Computed values

Calculations on tetragonal Mn3IrN [P-4m2] (-2.4% uniaxial strain along [100]) with SevenNet-l3i5 (machine-learned potential) (remark: doubtful) yield an E(ε) − E(0) of 3.471 meV per atom and a longitudinal stress in uniaxial tension (+) or compression (−) of -4.258 GPa. Calculations on monoclinic ordered Si0.5Ge0.25Sn0.25 [Cm] (+1% biaxial strain in the (001) plane) with SevenNet-0 (machine-learned potential) yield an E(ε) − E(0) of 1.451 meV per atom and a half-trace of the in-plane stress tensor (compression negative) of 0.927 GPa. Calculations on monoclinic CoNiO2 [P2/m] (+2.4% biaxial strain in the (001) plane, other dimensions held) with SevenNet-l3i5 (machine-learned potential) (remark: doubtful: it relaxed to a cell whose proportions differ from the given one's by over 8%) yield an E(ε) − E(0) of 10.95 meV per atom and a half-trace of the in-plane stress tensor (compression negative) of 7.032 GPa. With DFT (LDA), we obtain for tetragonal SnF4 [I4/mmm] (+0.8% biaxial strain in the (001) plane) an E(ε) − E(0) of 1.377 meV per atom and a half-trace of the in-plane stress tensor (compression negative) of 2.532 GPa. Calculations on Ta3WC2N2 [Cm] (-2.4% biaxial strain in the (100) plane) with PET-OMAD-S (machine-learned potential) yield an E(ε) − E(0) of 26.96 meV per atom and a half-trace of the in-plane stress tensor (compression negative) of -17.79 GPa. Calculations on Cu2InGaSe4 [I-4] (+3% uniaxial strain along [001]) with DFT-PBEsol yield an E(ε) − E(0) of 2.787 meV per atom and a longitudinal stress in uniaxial tension (+) or compression (−) of 1.392 GPa. With GFN1-xTB (tight binding), we obtain for Ge2Si [P3m1] (-2% uniaxial strain along [11-20]) an E(ε) − E(0) of 3.222 meV per atom and a longitudinal stress in uniaxial tension (+) or compression (−) of -2.188 GPa. Calculations on monoclinic FeCo2 [C2/m] (+1.5% biaxial strain in the (001) plane) with MEAM (force field) yield an E(ε) − E(0) of 7.802 meV per atom and a half-trace of the in-plane stress tensor (compression negative) of 2.029 GPa. Calculations on tetragonal MgZn5O6 [P-4m2] (-0.75% uniaxial strain along [100]) with DFT-PBE yield an E(ε) − E(0) of 0.298 meV per atom and a longitudinal stress in uniaxial tension (+) or compression (−) of -0.943 GPa. With PET-OMat-S (machine-learned potential), we obtain for tetragonal CuO [P4_2/mmc] (-1% uniaxial strain along [100]) an E(ε) − E(0) of 0.500 meV per atom and a longitudinal stress in uniaxial tension (+) or compression (−) of -1.504 GPa. Calculations on orthorhombic ordered Ga0.5Al0.5N [Pmn2_1] (-2.4% uniaxial strain along [100]) with PET-OMat-S (machine-learned potential) yield an E(ε) − E(0) of 6.544 meV per atom and a longitudinal stress in uniaxial tension (+) or compression (−) of -7.794 GPa. With PET-MAD-S 1.6 (machine-learned potential), we obtain for tetragonal NaAgO [I4/mmm] (-2% uniaxial strain along [001]) an E(ε) − E(0) of 1.808 meV per atom and a longitudinal stress in uniaxial tension (+) or compression (−) of -1.750 GPa. With DFT-PBE, we obtain for a freestanding sheet of ordered WS1.5Se0.5 (+3% biaxial strain in its plane) an E(ε) − E(0) of 26.27 meV per atom and an average in-plane stress σ2D (+ tensile, − compressive) of 4.498 N/m. Calculations on HfTiZr2O8 [P-42m] (-3% uniaxial strain along [001], other dimensions held) with DFT (LDA) yield an E(ε) − E(0) of 13.87 meV per atom and a longitudinal stress in uniaxial tension (+) or compression (−) of -14.53 GPa. Calculations on trigonal ordered In0.5Ga0.5P [P3m1] (-0.8% biaxial strain in the (0001) plane) with PET-OMat-S (machine-learned potential) yield an E(ε) − E(0) of 1.429 meV per atom and a half-trace of the in-plane stress tensor (compression negative) of -1.215 GPa. Calculations on Zn2AsI [R3m] (+1% biaxial strain in the (0001) plane) with DFT-PBEsol yield an E(ε) − E(0) of 1.749 meV per atom and a half-trace of the in-plane stress tensor (compression negative) of 1.128 GPa.